Computed values

compound, space group, case, method, remark, result
Ba4Cu4TeSSe4, P-1, -, PET-OMat-S+D3(BJ) (machine-learned potential), -, V/N 25.0 A^3/atom
(112̄0)-oriented trigonal MoRbTeO₆ surface, P312, 8.0 Å thick film, DFT-r2SCAN, -, WF 7.64 eV
triclinic Au₇Pd₄, P1̄, -, DFT (LDA), -, electronic density of states near the Fermi level (within about 0.4 eV) 0.510 states/eV per atom
tetragonal CoRh₈, I4/mmm, -, r2SCAN+rVV10, not the ground state; doubtful, total magnetic moment per atom 0.28 μ_B/atom
orthorhombic BaBF₅, Pmn2₁, "Ge dopant on a B site, 1/4 substitution", DFT-r2SCAN, -, total spin magnetic moment of the cell 1 μB; maximum site-projected spin moment 0.196 μB
Sc3PtGa5, P-62m, -, PET-OMat-S (machine-learned potential), -, incompressibility 95 GPa
orthorhombic ordered Sc₂In₀.₅Al₀.₂₅Ga₀.₂₅, Imm2, -, MACE-MPA-0 (machine-learned potential), -, isotropic aggregate VS 3.211 km s⁻¹; Debye temperature ΘD from the average sound velocity 376.7 K
orthorhombic ordered Mg₀.₅Zn₀.₅S, Pnma, -, SevenNet-0 (machine-learned potential), -, V/N 20.4 A^3/atom
TiRhZn, P-3m1, -, DFT-r2SCAN, -, electronic density of states near the Fermi level (within about 0.2 eV) 0.513 states/eV per atom
W4Mo4Cr, Fmmm, "(010) surface, 9.3 Å film", DFT-r2SCAN, -, nearest-neighbor distance averaged over all atoms 2.538 Å; separation of the film's two opposite outermost atomic planes 7.622 Å; smallest interatomic separation 2.321 Å
(100)-oriented tetragonal HgAg₂GeSe₄ surface, I4̄2m, 5.9 Å thick film, DFT-HSE06, -, computed band gap Eg 1.95 eV
tetragonal Cr₅W₄, I4/mmm, -, DFT-PBEsol, -, incompressibility 292 GPa